DFT results

Q: What does PBEsol on rescaled r2SCAN geometries give for a free-standing [111] NW (diameter 1.52 nm) of Ir (iridium) (No. 225) (85 atoms per repeat) (remark: this method missed its lab check on elements' work functions)?
A: The work function is 5.00 eV.

Task: estimate the r²SCAN result for near-interfacial V_O defect with one N atom added, a-SiO2 on a-InGaZnO4 (6.4 Å into the amorphous InGaZnO4 from interface 1) (remark: one site in one model; the glass itself may hold the carrier; the defect moves or rebonds away from this site; includes a wider rearrangement of the stack; an unsure charge correction; the same calculation in HSE06 missed its lab check).
Answer: transition level above valence band of amorphous InGaZnO4 (+5/+4) 1.05 eV

Task: estimate the HSE06 on r2SCAN geometries result for an In atom (neighbours O at 2.09, 2.11, 2.15 and 2.21 Å; nearest metal In at 3.15 Å; 2.01 Å from the defect) with the most spin in its sphere at an O vacancy with one H 3.0 Å away (charge 0; as H on metal; the missing O was bonded to 2 In, 1 Ga and 1 Zn; the metals nearest to the vacant site are In at 2.0 Å, In at 2.1 Å, In at 2.5 Å, Zn at 2.6 Å and Ga at 3.2 Å) in amorphous In-Ga-Zn-O (In:Ga:Zn = 3:1:1) (remark: not checked against measurements; a learned potential made the glass; this method's Ga and In couplings were 30 to 70% too small in two measured radicals; the isotropic part lacks core polarization; this form is never the stable one in HSE06).
Answer: isotropic ¹¹⁵In hyperfine coupling 2507 MHz, principal ¹¹⁵In hyperfine value (smallest in size) 2433 MHz, principal ¹¹⁵In hyperfine value (middle in size) 2436 MHz and principal ¹¹⁵In hyperfine value (largest in size) 2652 MHz

Task: estimate the r²SCAN result for cleavage fracture on a (111) plane decorated with Nb_Co substitutional defects in CoSi2 (cobalt disilicide) (No. 225) (fluorite-type structure, 2.05 Nb per nm² or 1 per 4 primitive cells of the plane, neutral cell, cut between atomic planes 1.53 Å apart, with Si outermost on both sides).
Answer: rigid separation energy (rigidly separated, far apart) 3.313 J/m²